DFT results

monoclinic Zr$_{2}$NiP (space group P2$_{1}$/m, #11), (10-1) slab by the study of adsorption in HSE06 (starting from r2SCAN's structures) => ΔE$_{ads}$(COOH) at the HSE06 level -2.60 eV, HSE06 adsorption energy difference (COOH minus HCOO) 1.218 eV, ΔE$_{ads}$(HCOO) at the HSE06 level -3.81 eV
tetragonal Na$_{2}$AgSn$_{2}$ (space group I4$_{1}$/amd, #141), (001) slab by the study of adsorption in HSE06 (starting from r2SCAN+rVV10's structures) => ΔE$_{ads}$(COOH) at the HSE06 level -0.37 eV